Computed values

When a C atom (bonded to 3 H and N) of intact adsorbed MeNH2 on Ru(0001)-(2×2) with 0.25 ML of O in hcp sites (coverage 0.99 per nm²) is calculated with RPBE ΔSCF on r2SCAN+rVV10 geometries (remark: not checked against measurements), the core-level C 1s binding-energy shift (relative to C bonded to 3 H and N in gaseous MeNH2, after adding the adsorbate-free surface's work function) is -0.85 eV.

We ran rev-vdW-DF2//r2SCAN+rVV10 on the reaction O-SiH2(NHtBu)* + HCOOH → O-SiH2(O2CH)* + tBuNH2 (co-reactant's ligand exchange; following O-H* + SiH2(NHtBu)2 → O-SiH2(NHtBu)* + tBuNH2; the grafted Si is bonded to one O of the surface) on α-cristobalite SiO$_{2}$(101) with a single-silanol surface concentration of 4.9 × 10¹⁴ cm⁻² (1.63 nm² cell) (remark: r2SCAN+rVV10 missed its lab check on barriers; a barrierless path may exist; a higher saddle may lie on the way; a lower path may exist; the saddle covers only a later part of the step) and found that its activation energy from the adsorbed state is 0.29 eV, its energy of the activated complex with the isolated reactants taken as zero is -0.36 eV and its overall kinetic barrier (largest E$_{later}$ − E$_{earlier}$ over all pairs of states, counting desorption) is 0.71 eV.

We ran r2SCAN molecular dynamics on the Mg primary knock-on atom (PKA) in magnesium oxide (#225) (bonded to 6 O, 184-atom cell at 0 K, kicked along [-1 -0.88 -0.23], 42° from pointing at a bonded neighbour, on a line that passes 0.6 Å from the Mg atom 2.9 Å ahead, one trajectory after a recoil of 74 eV) and found that its potential energy relative to the perfect crystal at 386.51 fs is 20.81 eV.

We ran r2SCAN ΔSCF on HSE06 geometries on a Si atom (bonded to 3 Si at 2.36 to 2.38 Å and 1 Ge at 2.42 Å; 5.6 Å from the defect's centre; 1.7 Å into the Si0.75Ge0.25 from the Si0.75Ge0.25/SiO2 interface at the channel's upper face) at interstitial H (charge 0; spin moment 1 μB; 1.4 Å into the amorphous SiO2 from the Si0.75Ge0.25/SiO2 interface at the channel's upper face) in a stack of HfO2/SiO2 on Si0.75Ge0.25(001) strained to Si (remark: atoms' shifts narrowly missed their lab check; one small model of the interface; the alloy is an ordered stand-in; the mean of any spin-split line; the frozen core made Si's shifts 12% too large in test molecules) and found that its ΔBE(Si 2p) vs. the interior average of defect-free Si$_{0.75}$Ge$_{0.25}$ is -0.08 eV.

We ran LC-ωPBE-D3(BJ)/SMD//B3LYP-D4 on the aqueous oxidation of the SiF$_{2}$-Si back bond at an edge site of an H-capped Si10 cluster modelling silicon (100), by H$_{2}$O$_{2}$ with HCl (3 further explicit waters, etchant at 1 mol/L, its parts already together, multistep oxidation) (remark: this method missed its lab check; in ωB97M-V/SMD it lies below a neighboring minimum, so is no barrier from that side) and found that its relative Gibbs energy of TS1 (Si-O bond forming and H transfer, 25 °C, separated reactants taken as zero) is 55.8 kJ/mol.

We ran G0W0@ωB97X-D3(BJ)//ωB97X-D3(BJ) on gaseous SiH2(AsH3) (name: (arsine)dihydridosilicon) (remark: not checked against measurements) and found that its binding energy of occupied level 6 counted down from the HOMO, degenerate levels counted once is 22.1 eV.

When a W interstitial in zincblende gallium arsenide (#216) (charge +2, spin 1, about C3v symmetry, nucleus: As with 4 Ga at 2.38 to 2.47 Å, 5.07 Å from the atom with the most spin, mean of 3 alike) is calculated with PBEsol on HSE06 geometries, the eQV_zz/h at the ⁷⁵As nucleus is 58.1 MHz and the spin-up minus spin-down electron count in the atom's Voronoi cell is 0.023 electrons.

When Sb on N's site in wurtzite AlN (P63mc) (charge +3, spin 3/2, about C3v symmetry, nucleus: Al with 4 N at 1.84 to 1.96 Å and 1 Al at 2.55 Å, 4.62 Å from the atom with the most spin, mean of 3 alike) is calculated with PBEsol on HSE06 geometries (remark: the ground state is unsure), the ²⁷Al nuclear quadrupole coupling constant (NQCC) is -10.0 MHz and the spin-up minus spin-down electron count in the atom's Voronoi cell is 0.013 electrons.

We ran HSE06 on r2SCAN geometries on an O atom (bonded to 1 In, 1 Ga and 1 Zn at 1.92 to 2.17 Å) in amorphous InGaZnO_x (In/Ga/Zn molar ratio 3/2/1) (defect-free, quenched sample 8) (remark: such values missed their lab check; a learned potential made the glass) and found that its C_Q (e²qQ/h) of ¹⁷O is 4.14 MHz.

We ran HSE on a complex of a vanadium substitutional on Si and a H interstitial in 4H-silicon carbide (#186) (4H polytype, charge -1, spin 1/2, on the hexagonal site of Si, about Cs symmetry, nucleus: Si with 4 C at 1.87 to 1.92 Å and 1 H at 1.92 Å, 2.98 Å from the atom with the most spin, mean of 2 alike) (remark: a mean over unlike nuclei or directions; the isotropic part lacks core polarization) and found that its smallest-magnitude principal value of the ²⁹Si hyperfine tensor is -24.2 MHz, its ²⁹Si hyperfine parameter A$_{2}$ (principal values ordered by magnitude) is -24.5 MHz and its largest-magnitude principal component of A(²⁹Si) is -28.7 MHz.

When a complex of a N substitutional on O and an Y substitutional on Zr in HZO (#7) (polar orthorhombic phase, Hf and Zr in alternate (001) planes, charge 0, on the O site with 2 Hf at 2.04 to 2.13 Å and 1 Zr at 2.17 Å) is calculated with r²SCAN (remark: such values missed their lab check, which had only other elements; the frozen core may make Hf's shifts 10 to 20% too large), the Hf 4f XPS binding energy shift from the pristine host (initial-state approximation, one atom 2.6 Å away from the defect center) is -0.30 eV and the Hf 4f XPS binding energy shift from the pristine host (initial-state approximation, one atom 2.8 Å away from the defect center) is -0.19 eV.

We ran ωB97M-V/SMD//B3LYP-D4 on HF$_{2}$⁻-induced splitting of Si(OH)$_{2}$F-OSiH$_{3}$ (SiO$_{2}$ model cluster) at its Si–O bond under aqueous conditions (4 further explicit waters, etchant at 1 mol/L, associative path) (remark: this method missed its lab check; in ωB97M-V/SMD it lies below a neighboring minimum, so is no barrier from that side) and found that its ΔG‡(TS2, H transfer) measured from the separated reactants at 25 °C is 26.9 kJ/mol.